Simulation summary

Compound  Symmetry  Case  Theory  Remark  Result
a-GaZnO (Ga:Zn = 5:1)  -  O atom (bonded to 2 Ga and 1 Zn at 1.82 to 2.09 Å), defect-free, quenched sample 6  LAK on r²SCAN geometries  such values missed their lab check; a learned potential made the glass  quadrupole coupling C_Q of ¹⁷O 5.41 MHz
first transition state in the aqueous cleavage of the Ge-O bond of GeF3-OSi(OH)3 (a cluster model of a silicate of Ge) by acid hydrolysis with H3O⁺  -  3 further explicit waters, etchant at 1 mol/L, associative path; at this point: Ge-O forms and H transfer  B3LYP-D4/C-PCM  -  Ge-O distance (bond to the leaving group) 1.721 Å; magnitude of the imaginary frequency 387 cm-1; Ge-O distance (forming bond) 2.429 Å; angle between the forming bond and the bond to the leaving group 85 degrees
TiSi2  Fddd  free-standing 1.24 nm thick (111) film, with a the shortest axis and c the longest, 20 atomic layers, both faces Si-terminated and cut 0.28 Å above the next Si layer, with 4.4 H atoms/nm² adsorbed in an ordered layer on the top face  r²SCAN  not checked against measurements; for the clean film: partly reconstructed from the ideal cut  adsorption energy per H atom (against ½ H2, negative if bound, without zero-point energy) -0.34 eV
a-InZnO (In:Zn = 5:1)  -  hydroxyl's O at interstitial H (charge -1; with two electrons trapped on metals)  LAK ΔSCF on r²SCAN geometries  a learned potential made the glass; without the cell's charged background, about 0.2 eV higher per unit of positive charge; most sites may ionize in a larger cell; some sites aren't minima in HSE06; most sites include a lasting rearrangement of the glass; most sites are probably less stable than at charge +1  core-level O 1s binding-energy shift (relative to its element's mean in the defect-free film, mean over 29 sites) 1.24 eV; core-level O 1s binding-energy shift (relative to its element's mean in the defect-free film, lowest of 29 sites) 0.36 eV; core-level O 1s binding-energy shift (relative to its element's mean in the defect-free film, highest of 29 sites) 2.13 eV; core-level O 1s binding-energy shift (relative to its element's mean in the defect-free film, mean over the 7 sites where it's bonded to 2 In and 1 Zn) 1.21 eV; core-level O 1s binding-energy shift (relative to its element's mean in the defect-free film, mean over the 12 sites where it's bonded to 3 In) 1.47 eV; core-level O 1s binding-energy shift (relative to its element's mean in the defect-free film, mean over the 4 sites where it's bonded to 1 In and 1 Zn) 1.09 eV